Computed values

O₇Ru₂Sm₂ pyrochlore by rMS-RPBEl → density of electronic states g(E) within roughly 0.4 eV on either side of the Fermi level 0.995 states/eV per atom, spin polarization P close to the Fermi level 25.63 %, highest spin magnetic moment among all atomic sites 5.055 Bohr magnetons
Fe₂Pd₇ in Fmmm, V_Pd× defect (next to 4 Fe and 8 Pd), cell size N_atoms = 27 by GGA-PBEsol → density of electronic states g(E) within roughly 0.4 eV on either side of the Fermi level 0.860 states/eV per atom, spin polarization P close to the Fermi level -39.88 %, net spin magnetization integrated over the cell 26.32 Bohr magnetons, highest spin magnetic moment among all atomic sites 3.301 Bohr magnetons
Ni₄Sb₃SnSr₂ in P4̄m2, Ni_Sb× defect (4-fold site), cell size N_atoms = 30 by optB88-vdW → density of electronic states g(E) within roughly 0.4 eV on either side of the Fermi level 0.690 states/eV per atom
MAX-phase CGaTi₂ by HSE → density of electronic states g(E) within roughly 0.4 eV on either side of the Fermi level 0.260 states/eV per atom
Al₂Cu₃Y in Cmmm, Y_Cu× defect (12-fold site), cell size N_atoms = 36 by HISS → density of electronic states g(E) within roughly 0.4 eV on either side of the Fermi level 0.297 states/eV per atom
B2 RuTi in Pm3̄m, Au_Ru defect, 1-in-16 replacement by r2SCAN+SOC → density of electronic states g(E) within roughly 0.4 eV on either side of the Fermi level 0.401 states/eV per atom
HgIn₄Se₃ in Pmn2₁ by r²SCAN → density of electronic states g(E) within roughly 0.4 eV on either side of the Fermi level 0.068 states/eV per atom
B₄ReU in Cmmm by LDA+SOC → density of electronic states g(E) within roughly 0.4 eV on either side of the Fermi level 0.669 states/eV per atom
AsBa₄Se₂ in Cmcm by HSE → density of electronic states g(E) within roughly 0.4 eV on either side of the Fermi level 0.514 states/eV per atom
CSSeTa₂ in P2/m by OFR2 → density of electronic states g(E) within roughly 0.4 eV on either side of the Fermi level 0.244 states/eV per atom
Y8ZnTe4Se3 in R-3m by HSE → density of electronic states g(E) within roughly 0.4 eV on either side of the Fermi level 0.362 states/eV per atom
HfIn₂ in P4/mmm by HSE → density of electronic states g(E) within roughly 0.4 eV on either side of the Fermi level 0.576 states/eV per atom